At the DFT (r2SCAN) level, boron incorporated on the indium sublattice in bixbyite indium(III) oxide (space group Ia-3, No. 206) (C2-symmetric In site, q = +3, 1 unpaired electron(s), off-centre B) shows a closest B···O contact distance among O atoms adjacent to B or to its site before relaxation of 1.44 Å, a k_stretch(B–O) for the O closest to B among those adjacent to it or to its initial site of 14.0 eV/Å², a B–O distance for the 2nd nearest O atom among the neighbors of B and of its initial site of 1.48 Å, a B–O stretching force constant for the 2nd nearest O atom among the neighbors of B and of its initial site of 8.8 eV/Å², a B–O distance for the 3rd nearest O atom among the neighbors of B and of its initial site of 1.51 Å and a B–O bond-stretching force constant (3rd closest O atom among the neighbours of B and of its original site) of 6.5 eV/Å².